DFT results

## H-terminated Si(110) (one H per top Si atom) with 0.8 HF per nm² adsorbed, reaction HF(g) → HF(surface, split or whole), surface area of 1.25 nm² per cell
rev-vdW-DF2//r2SCAN+rVV10 results
remark: r2SCAN+rVV10 missed its lab check on metals; a rebuilt layer, which a real surface needn't reach
coverage-averaged reaction energy, 0 → this coverage: -0.66 eV

## β-Si3N4(0001) with 6.0 NH2 and 6.0 NH per nm², after adsorbing 2.7 HCl per nm², reaction HCl(g) → HCl(surface, split or whole), 1.50 nm² cell
RPBE//r2SCAN+rVV10 results
remark: not checked against measurements
coverage-averaged reaction energy, 0 → this coverage: -0.78 eV
mean reaction energy between 1.3 nm⁻² and this coverage: -0.96 eV

## initially bare amorphous HfO2, after adsorbing 5.0 HCl per nm², reaction HCl(g) → HCl(surface, split or whole), 1.20 nm² cell
RPBE//r2SCAN+rVV10 results
remark: not checked against measurements; a rebuilt layer, which a real surface needn't reach; one patch of a glass that a learned potential made
coverage-averaged reaction energy, 0 → this coverage: -0.94 eV
mean reaction energy between 2.5 nm⁻² and this coverage: -0.73 eV

## bare Cu(110) following bromine adsorption, 8.4 × 10¹⁴ cm⁻² Br added, reaction 1/2 Br2(g) → Br(surface), surface area of 0.72 nm² per cell
r2SCAN+rVV10 results
remark: this method missed its lab check
coverage-averaged reaction energy, 0 → this coverage: -2.11 eV
mean reaction energy between 5.6 nm⁻² and this coverage: -1.53 eV